* GaPOS3 (P1): TASK (remark: doubtful) direction-averaged hole mass mh (harmonic mean) 1.667 mₑ